Simulation summary

LAK on r2SCAN geometries predicts that an O atom (bonded to 3 In and 1 Ga at 1.86 to 2.33 Å) in amorphous ternary oxide containing indium and gallium in a mole ratio of 3 to 1 (sample 7, generated by quenching, no defect introduced) (remark: such values missed their lab check; a learned potential made the glass) has a ¹⁷O quadrupole coupling constant (C_Q) of -2.05 MHz. HSE06 gives an Al–vacancy defect pair (Al_Si–V_O) in zirconium orthosilicate (space group #141) (charge +2, spin 1/2, about C1 symmetry, nucleus: Al with 4 O at 1.69 to 1.85 Å, part of the defect, 2.83 Å from the atom with the most spin) (remark: the isotropic part lacks core polarization) a ²⁷Al principal hyperfine constant Aii (smallest in magnitude) of -0.77 MHz, an intermediate-magnitude principal value of the ²⁷Al hyperfine tensor of -0.79 MHz and a largest-magnitude principal component of A(²⁷Al) of 1.52 MHz. ωB97X-D3(BJ) gives the product complex for the gas-phase ligand-exchange reaction InHCl₂ + SiH₄ → InH₂Cl + SiH₃Cl (spin multiplicity 1) a length of the In–Cl bond that is cleaved in the reaction of 2.78 Å, an indium-chlorine bond order from Mayer analysis for the bond that the reaction breaks of 0.24, a length of the Si–H bond that is cleaved in the reaction of 3.96 Å, a silicon-hydrogen bond order from Mayer analysis for the bond that the reaction breaks of 0.00, a r(In–H) for the bond made in the reaction of 1.71 Å and an indium-hydrogen bond order from Mayer analysis for the bond that the reaction forms of 0.95. r2SCAN ΔSCF on r2SCAN+rVV10 geometries gives an F atom (bonded to Ta; F-Ta 1.84 Å) of intact adsorbed TaF5 on Si(111), with one H on each top Si atom (coverage 0.87 per nm²) (remark: its lab check passed, but had no case like this) a F 1s binding energy (referenced to the vacuum level of the adsorbate-free surface, calibrated to one measured line) of 691.61 eV. DD-r2SCAN + one-dimensional multiphonon theory with HSE06 coupling gives a C-on-O substitution in polar orthorhombic hafnia (space group #29) (O site in a shell of 4 Hf, mean radius 2.18 Å, charge states +6 and +5 with net moments of 0 μB and 1 μB respectively, the +5 state being metastable) (remark: it has rearranged away from the named sites; one charge is never the lowest (negative U); an unsure charge correction; a lower structure may be missing; from an extrapolated curve; other routes probably dominate; such values missed their lab check badly, and real capture can be far faster) a direct nonradiative multiphonon electron capture cross section at T = 300 K, initial charge state +6 of 6.4e-17 cm². ωB97M-V//ωB97X-D3(BJ) gives the gas-phase ligand exchange IrCl3 + SiH3N(CH3)2 → Ir(N(CH3)2)Cl2 + SiH3Cl (remark: not checked against measurements; strong spin-orbit coupling is left out) a reaction enthalpy ΔHr (298 K) of -104.2 kJ mol⁻¹, a molar Gibbs energy change on reaction at 100 °C and a pressure of 1 bar of -92.9 kJ mol⁻¹, a molar Gibbs energy change on reaction at 200 °C and a pressure of 1 bar of -89.7 kJ mol⁻¹, a molar Gibbs energy change on reaction at 300 °C and a pressure of 1 bar of -86.4 kJ mol⁻¹ and a molar Gibbs energy change on reaction at 400 °C and a pressure of 1 bar of -83.1 kJ mol⁻¹. r2SCAN gives oxygen interstitial (O_i) in a-In-Ga-Zn-O with In:Ga:Zn = 3:1:2 (where the defect of charge 0 is a peroxide species, first O coordinated to Zn at 1.99 Å and In at 2.29 and 2.36 Å, second to In at 2.15 and 2.48 Å) (remark: a learned potential made the glass; not checked against measurements, and a related check on crystals missed; a single hole may be bound too weakly; one site in one model) a (0/-1) CTL below the CBM of 0.62 eV, a (-1/-2) CTL below the CBM of 0.66 eV, a (0/-1) CTL above the VBM of 0.52 eV and a (-1/-2) CTL above the VBM of 0.49 eV. rev-vdW-DF2//r2SCAN+rVV10 predicts that the etch step (*N)SiF3 + HF(g) → *NH + SiF4(g) (HF breaking the last Si-N back bond, with a neighbouring group of the surface as the proton's relay; once the site has reacted with 2 HF; the site also has a dative bond to *NH2) on β-Si₃N₄(101̄0) surface with 4.5 NH₂ groups and 4.5 NH groups per nm² (in-plane cell area of 1.32 nm²) (remark: r2SCAN+rVV10 missed its lab check on barriers) has a forward barrier from the adsorbed state of 1.45 eV, a TS energy relative to isolated reactants of 0.65 eV, a ΔE‡_rev (adsorbed products → TS) of 1.37 eV and an effective activation energy Ea,eff (largest rise from any state to any subsequent state, desorption included) of 1.45 eV. transition-state theory on RPBE//r2SCAN+rVV10 predicts that the reaction O-SiHCl2* + O3 → O-SiCl2(OOOH)* (oxidant's insertion; following O-H* + SiHCl3 → O-SiHCl2* + HCl; the grafted Si is bonded to one O of the surface) on hydroxylated α-cristobalite SiO₂(101) with 4.9 single silanols per nm² (surface supercell of 1.63 nm²) (remark: not checked against measurements; its electronic state is in doubt; one determinant describes ozone poorly) has a log10 of the rate in s⁻¹ per unoccupied site for gas-phase reactant at 1 Torr crossing the barrier at 100 °C of -4.3, a log10 of the rate in s⁻¹ per unoccupied site for gas-phase reactant at 1 Torr crossing the barrier at 200 °C of -2.9, a log10 of the rate in s⁻¹ per unoccupied site for gas-phase reactant at 1 Torr crossing the barrier at 300 °C of -2.0 and a log10 of the rate in s⁻¹ per unoccupied site for gas-phase reactant at 1 Torr crossing the barrier at 400 °C of -1.3. r2SCAN gives an O atom (bonded to 3 Ga; 2.95 Å from the defect) at an O vacancy holding one H (charge +1; as H on metal; the missing O was bonded to 3 Ga; nearest metals Ga at 1.8 Å, Ga at 1.8 Å, Ga at 3.3 Å, Ga at 3.4 Å and Ga at 3.4 Å) in In-Ga-Zn oxide (amorphous, 1:3:2 metal atomic ratio) (remark: not checked against measurements; a learned potential made the glass; without the cell's charged background, about 0.2 eV higher per unit of positive charge; with the core hole its sign may differ) an initial-state O 1s core-level shift (CLS) from the mean O binding energy in the defect-free film of 0.64 eV and an O 1s BE shift (initial state only, same atom, defective minus pristine) of -0.09 eV. r2SCAN+rVV10 gives the band of the symmetric Rh-O stretch of O bonded to C and three Rh (mixed with the skeletal bend at Rh bonded to O and 9 Rh; one mode per cell) at the reacting site before the step OMe* + H* → MeOH (earlier: MeOH dissociates at a bond to H) on adsorbate-free Rh(111) (simulation cell of 1.0 nm²) a mean internuclear distance r of the bonds taking part in the stretch of 2.133 Å, a longitudinal interatomic force constant (Cartesian IFC) of the bond of 4.4 eV/Å² and a contribution of the assigned motion to the band of 53 %. r2SCAN+rVV10 gives the reaction Al-O + H2 → Al-H + H-O of one molecule with one Al-O bond in glassy LaAlO₃ (averaged over 3 representative bonds) (remark: this method missed its lab check on reaction energies; a learned potential made the glass; the search is unsure in glasses with a metal; many such bonds gave no path; at some sites the attacked bond doesn't fully break) a net reaction energy E_rxn (reference: molecule in vacuum and empty glass matrix, negative values favorable) of 1.61 eV.